Simulation summary

DFT-PBEsol run on otherwise H-covered Si(001)-2×1, band of the Si-Ge stretch of GeH3 bonded to Si (mixed with the motion of the slab's own bonds; one mode per cell) at the reacting site after the step Ge2H6(g) → GeH3* + GeH3* (at the two atoms of one dimer (bare Si and bare Sn)), 2.4 nm² cell (remark: the product may have lower forms) finished: average bond length for the stretching mode = 2.382 Å
r2SCAN on HSE06 geometries run on magnesia (MgO), H_i-Li_Mg, charge -1, spin 1/2, about C3v symmetry, nucleus: O with 1 H at 1.90 Å and 5 Mg at 1.98 to 2.14 Å, 1.9 Å from the atom with the most spin, mean of 3 alike (remark: this charge is never the stable one) finished: ¹⁷O quadrupolar coupling constant C_Q = 0.60 MHz, net spin within the atom's Voronoi cell = 0.131 electrons
transition-state theory on RPBE with r2SCAN+rVV10's prefactor run on Mn monomer on Pt(100) (remark: the same calculation in r2SCAN+rVV10 missed its lab check on barriers; the prefactor is assumed, and may be tenfold off) finished: Γ_ex per path for adatom exchange with a surface atom at 25 °C = 2600 s⁻¹, Γ_ex per path for adatom exchange with a surface atom at 100 °C = 180000 s⁻¹, Γ_ex per path for adatom exchange with a surface atom at 250 °C = 2.3e+07 s⁻¹, Γ_ex per path for adatom exchange with a surface atom at 400 °C = 3.4e+08 s⁻¹
hybrid DFT (HSE06) run on cadmium telluride (CdTe), H_i-V_Te, lowest-energy structure taken separately for each charge (remark: not checked against measurements) finished: thermodynamic transition level ε(+1/-1) relative to the valence band maximum at a hydrostatic volumetric strain of -1.5% = 1.405 eV, E_v-referenced +1/-1 charge-state transition energy at -2% biaxial strain in the (001) plane, most favourable orientation = 1.304 eV, defect level E(+1/-1) − E_v in the most stable orientation, uniaxially stressed along [110] to -1% strain = 1.427 eV
rev-vdW-DF2//r2SCAN+rVV10 run on initially clean Rh(111) after adsorption of 4.0 Br atoms per nm², reaction HBr(g) → Br(surface) + 1/2 H2(g), 0.75 nm² slab cell (remark: r2SCAN+rVV10 missed its lab check; r2SCAN+rVV10's magnetism here may be an artefact) finished: average ΔE of reaction over the coverage range from zero to the present coverage = -1.67 eV
r2SCAN+rVV10 run on AlN(10-10), with one NH2 on each top Al and one H on each top N, etch step *Al + *NH2 + HI(g) → *Al-I + NH3(g) (HI turning NH2 into NH3), 0.93 nm² cell finished: zero-point energy correction to the reaction energy from separated reactants to separated products = 0.10 eV
optB88-vdW//rev-vdW-DF2 run on the reaction Ir(C2H4)2(acac)* + H* → Ir(C2H4)2* + Hacac* on Ir(211), Hacac: acetylacetone (enol), acac: acetylacetonate (remark: this method puts whole depositions too far uphill) finished: Δ_rE for separately adsorbed species = -1.53 eV
r2SCAN+rVV10 run on a free-standing (110) film of 8 cation layers cut from tetragonal (P42/nmc) HfO2, indexed on a 3.6 × 3.6 × 5.2 Å cell, with 2 H2O taken up on each face per 26 Å² cell (remark: not checked against measurements; the bare film is only metastable; it may have no barrier to the lower form; sensitive to the arrangement of H; only metastable) finished: ionisation energy minus that of the adsorbate-free film (taken from the bulk valence band edge, mean of both sides) = -2.21 eV
r2SCAN on r2SCAN+rVV10 geometries run on clean (110)-oriented InP surface, C atom (bonded to H and 2 O) of intact adsorbed HCOOH, coverage 0.68 × 10¹⁴ cm⁻² (remark: less sure, as electrons probably drifted into a level that the hole pulls down) finished: Bader atomic charge q(C) in the core-hole final state, hole charge counted = 0.47 e, number of electrons gained by the adsorbate on core-hole formation from Bader analysis, which overestimates the charge transfer = 0.65
r2SCAN+rVV10//rev-vdW-DF2 run on SiH3Cl* on CsCl-structured RuSi(110), Ru/Si-terminated, precovered with 7.2 Cl nm⁻², slab cell with a surface area of 0.97 nm² (remark: the same calculation in rev-vdW-DF2 missed its lab check on clean surfaces; the layer rearranges into a higher form than its reference, and a lower one may exist; an adsorbed state may be short-lived; it may split as it lands) finished: weakening of adsorption relative to the clean surface (positive if weaker) = 0.97 eV
ωB97M-V//r2SCAN+rVV10 run on N adsorption on bare α-Al2O3(1-102), coverage of 0.82 × 10¹⁴ cm⁻² (remark: not checked against measurements) finished: adsorption energy, negative when adsorption is favourable = -0.78 eV, adsorption energy per half N2 molecule consumed, free N2 as reference = 4.23 eV
HSE06 ΔSCF on r2SCAN+rVV10 geometries run on bare Cu2O(111), surface O atom (bonded to 3 Cu, and to Si of the adsorbate; level with the adsorbate-free surface's top heavy atom) beside reacted SiMe3Cl (split into C3H9Si (on Cu and O) and Cl (on Cu)), coverage 0.81 per nm² (remark: its lab check passed, but had no case like this; another termination may be more stable; the surface is metastable, as it has a lower form; includes a rearrangement of the slab; other products may be lower) finished: binding energy E_b of the oxygen 1s level with respect to the vacuum level of the surface without adsorbates (calibrated to one measured line) = 536.93 eV, ΔBE(O 1s) vs. the substrate peak = 1.26 eV